{"formula": "L10 PdFe", "case": "ISPIN = 1", "xc": "r2SCAN", "remark": "doubtful: it includes the strain energy of another functional's geometry", "relative energy vs. the run started from ferromagnetic order [meV per Fe atom]": 1675}
{"formula": "tetragonal Mn₃Fe₁₃", "sg": "P4/mmm, No. 123", "xc": "PET-OMat-S (machine-learned potential)", "stiffness matrix element C44 [GPa]": 109.2, "Poisson's ratio (Voigt–Reuss–Hill average)": 0.268, "longitudinal sound velocity v_l (polycrystalline) [km s⁻¹]": 5.633, "polycrystalline transverse sound velocity [km s⁻¹]": 3.172, "Debye temperature from elastic wave velocities [K]": 468.8}
{"formula": "Sn7Si", "sg": "P-43m", "xc": "PET-MAD-S 1.6 (machine-learned potential)", "hardness (Vickers, empirical estimate) [GPa]": 3.036, "longitudinal sound velocity v_l (polycrystalline) [km s⁻¹]": 3.596, "polycrystalline transverse sound velocity [km s⁻¹]": 1.938, "Debye temperature from elastic wave velocities [K]": 200.2}
{"formula": "PbSeO₃", "case": "two-dimensional (2D) nanosheet, under an in-plane biaxial strain of +3%", "xc": "PBE", "hole effective mass (harmonic mean over directions) [m_0]": 2.692}
{"formula": "tetragonal SnMgO₂", "sg": "P4/nmm, No. 129", "xc": "PBEsol", "remark": "doubtful: it includes the strain energy of another functional's geometry", "formation enthalpy [eV/atom]": -1.80}
{"formula": "tetragonal Zr₂BiRbO₆", "sg": "P4/mmm, No. 123", "xc": "PBE", "atomic volume [Å3/atom]": 14.5}
{"formula": "α-quartz SiO₂", "case": "-1.2% (0001) biaxial strain", "xc": "PET-OMat-S (machine-learned potential)", "energy relative to the unstrained structure [meV per atom]": 1.187, "mean in-plane normal stress in the tension-positive convention [GPa]": -1.204}
{"formula": "Cd3Zn5S8", "sg": "P3m1", "xc": "Stillinger-Weber (force field)", "atomic volume [Å3/atom]": 21.5}
{"formula": "HfZrTiSe6", "case": "sheet", "xc": "LAK", "electron affinity [eV]": 5.17}
{"formula": "orthorhombic GaInS₂Te", "sg": "Imm2, No. 44", "xc": "PBEsol", "atomic volume [Å3/atom]": 28.0}
{"formula": "trigonal WSnS₄", "sg": "P3m1, No. 156", "xc": "SevenNet-0 (machine-learned potential)", "remark": "doubtful: it includes the strain energy of another functional's geometry", "formation enthalpy [eV/atom]": -0.46}
{"formula": "orthorhombic Al₄GaSb₅", "sg": "Imm2, No. 44", "case": "+2% [010] uniaxial strain", "xc": "PBEsol", "atomic volume [Å3/atom]": 29.5}